Simulation summary

Y2Mg17 (space group R-3m) | r2SCAN | bulk elastic modulus: 41 GPa
monoclinic P3 Pa1 Sr2 (space group C2/c) | r2SCAN+rVV10 | bulk elastic modulus: 68 GPa
monoclinic Ho6 O12 Re1 (space group P2₁/c) | r2SCAN | bulk elastic modulus: 155 GPa
Y3Ga4Se (space group R-3m) | r2SCAN | bulk elastic modulus: 80 GPa